{"formula": "(201)-oriented In4Mg7Pr3 surface", "sg": "C2/m", "xc": "r2SCAN+rVV10", "surface energy [J/m²]": 1.07}
{"formula": "La2Mn2O3Se2", "sg": "I4/mmm", "case": "(102) surface", "xc": "r²SCAN", "surface energy [J/m²]": 0.87}